Calculated properties

Q: What does HSE06 ΔSCF on r²SCAN geometries give for an O atom (neighbours Zn at 1.87 Å (which has 3 O), Zn at 2.01 Å (4 O), Zn at 2.03 Å (3 O), Zn at 2.03 Å (5 O); 2.61 Å from the defect) at an O vacancy holding one H (charge +1; as H on metal; the missing O was bonded to 4 Zn; nearest metals Zn at 1.7 Å, Zn at 1.9 Å, Zn at 2.1 Å, Zn at 2.4 Å and Zn at 3.4 Å) in amorphous Ga-Zn oxide (Ga:Zn = 1:2) (remark: not checked against measurements; a learned potential made the glass; without the cell's charged background, about 0.2 eV higher per unit of positive charge)?
A: The O 1s core-level shift (CLS) from the mean O binding energy in the pristine film is 0.43 eV.

Task: estimate the DFT-r2SCAN result for an O atom (bonded to 2 In, 1 Ga and 1 Zn; 3.61 Å from the defect) at interstitial H (charge -1; as a hydroxyl; nearest metals Zn at 2.4 Å, Ga at 2.6 Å, In at 2.7 Å, In at 2.8 Å and Ga at 3.0 Å) in amorphous In-Ga-Zn oxide (In:Ga:Zn = 2:3:1) (remark: not checked against measurements; a learned potential made the glass; it may ionize in a larger cell; metals trap two of the electrons, and in HSE06 such forms are almost never as stable as charge +1; without the cell's charged background, about 0.2 eV higher per unit of positive charge; with the core hole its sign may differ).
Answer: initial-state O 1s core-level binding energy shift relative to the O average in the defect-free film 0.58 eV and initial-state contribution to the O 1s binding energy shift, referenced to the same atom with no defect present 0.02 eV

Task: estimate the RPBE//rev-vdW-DF2 result for Ti(CH3NCH2)(N(CH3)2)2Cp adsorbed on Si/Ti-terminated C54-TiSi2(131) (axes a < b < c) (remark: the same calculation in rev-vdW-DF2 missed its lab check; a bond is so stretched that an adsorbate may be little more than its pieces).
Answer: energy of formation from Ti(s), CH4(g), NH3(g) and H2(g) 12.36 eV

Task: estimate the DFT-r2SCAN result for Rh_Hf in hafnium zirconate (HfZrO4) (P21) (chemically ordered alloy).
Answer: Bader charge of the Rh atom in charge state +3 1.93 e, Bader charge of the Rh atom in charge state +2 1.96 e, Bader charge of the Rh atom in charge state +1 1.83 e, Bader charge of the Rh atom in charge state 0 1.66 e, Bader charge of the Rh atom in charge state -1 1.39 e and Bader charge of the Rh atom in charge state -2 1.07 e

Q: What does DFT-r2SCAN give for Ru (Fm-3m) (under a constant hydrostatic pressure of 4 GPa, in tension along [111], other stresses relaxed, stress and strain counted from the hydrostatic state) (remark: past the first instability in r2SCAN)?
A: The volume change at 20% tensile strain is 13.5 %, the volume change at 22.5% tensile strain is 15.2 % and the volume change at 25% tensile strain is 16.7 %.

Q: What does ωB97M-V/C-PCM//B3LYP-D4 give for neutral Si–O bond hydrolysis in Si(OSiH3)F2–OSiH3 (SiO2 cluster model) in water (pure water, 4 explicit water molecules added, via the associative pathway) (remark: this method missed its lab check; the change with temperature is unreliable)?
A: The log10 of the pseudo-first-order Eyring rate constant per bond in s⁻¹ at 80 °C in pure water is 3.0 and the log10 of the pseudo-first-order Eyring rate constant per bond in s⁻¹ at 160 °C in pure water is 2.8.

Q: What does DFT-r2SCAN give for a Zn atom (with a share of the trapped electrons; neighbours O at 1.96 and 2.06 Å; H at 2.23 Å; nearest metal Ga at 2.41 Å; 1.56 Å from the defect) at an O vacancy holding one H (charge -1; as H on metal; the missing O was bonded to 2 Ga and 1 Zn; nearest metals Zn at 1.6 Å, Ga at 1.7 Å, Ga at 1.9 Å, Ga at 3.2 Å and Ga at 3.2 Å) in amorphous In-Ga-Zn oxide (In:Ga:Zn = 1:4:1) (remark: such values missed their lab check; a learned potential made the glass; metals trap two of the electrons, and in HSE06 such forms are almost never as stable as charge +1)?
A: The QCC C_Q for Zn-67 is 36.2 MHz and the quadrupolar asymmetry parameter ηQ is 0.60.

Q: What does r²SCAN+rVV10 give for B2H6 on Ge(100)(2×1) with a single OH and a single H on each dimer, the OH groups aligned on one side of the row (adsorbed without dissociation, 0.78/nm²)?
A: The minimum non-bonding H···H separation, adsorbate to surface is 1.83 angstrom and the largest B-H bond length change upon adsorption is 0.008 angstrom.

Q: What does HISS give for a Ga dangling bond with three N back-bonds where Mg replaces the Ga, near the SiO2/Al0.25Ga0.75N interface on the polar faces (depth 0.6 Å in Al0.25Ga0.75N from interface 1 between metal-polar (0001) Al0.25Ga0.75N and SiO2) (remark: one site in one model; shallow levels aren't counted; includes a wider rearrangement of the stack; a broken-symmetry spin state; its depth differs with its charge)?
A: The most stable defect charge state with the Fermi energy at the valence-band maximum of Al0.25Ga0.75N is 2 e and the q (EF at Al0.25Ga0.75N CBM) is 0.00 e.

Q: What does rev-vdW-DF2 give for adsorbed CCCCC on CoAl(110) (mixed Al/Co termination, I precoverage 3.3 nm⁻²) (supercell area of 0.91 nm²) (remark: this method missed its lab check on clean surfaces)?
A: The formation energy referenced to gas-phase CH4 and H2 is 9.26 eV and the ΔΔE_ads vs. clean surface (positive = weaker binding) is 0.94 eV.

Q: What does PBEsol on HSE06 geometries give for the N_P–v_Ga complex in gallium(III) phosphide (GaP) (charge -1, spin 1, about C3v symmetry, nucleus: Ga with 4 P at 2.36 to 2.37 Å, 4.6 Å from the atom with the most spin, mean of 6 alike) (remark: the isotropic part lacks core polarization)?
A: The A_iso(⁶⁹Ga) is -4.11 MHz and the ⁶⁹Ga anisotropic hyperfine parameter b (A∥ = a + 2b) is -0.13 MHz.

Q: What does DFT-r2SCAN give for the Hf_Al–v_Al complex in rhombohedral lanthanum aluminum oxide (charge -2, atom: O with 1 Al at 1.80 Å and 4 La at 2.38 to 2.73 Å, 2.1 Å from the defect)?
A: The ground-state Bader charge of O is -1.44 e and the Bader charge difference Δq of O (defective minus pristine crystal) is 0.11 e.